Computed values

| Formula | Space group | Case | Method | Ionization energy [eV] |
|---|---|---|---|---|
| Pb3Sn2SSe4 | I4/mmm | (100) surface, 4.2 Å film | optB88-vdW | 4.8 |